First-principles data

| Compound | Space group | System | Method | Remark | Result |
|---|---|---|---|---|---|
| TlPd₅ | Cmmm | - | PBEsol | - | bulk elastic modulus 177 GPa |
| wurtzite boron phosphide | - | -2.4% uniaxial strain along [0001] | GFN1-xTB (tight binding) | - | strain energy per atom 9.258 meV atom⁻¹; applied uniaxial stress (σ > 0 for tension) -10.53 GPa |
| GaGeP | P3m1 | +1.5% shear strain between [0001] and [11-20] | PET-OMat-S (machine-learned potential) | without LO-TO splitting | maximum zone-center phonon frequency (no LO-TO splitting) 354 cm-1 |
| AlGa₃InN₅ | R3m | -0.8% biaxial strain in the (0001) plane | PBEsol | - | strain energy per atom 1.875 meV atom⁻¹; avg. in-plane stress (+ = tension) -3.173 GPa |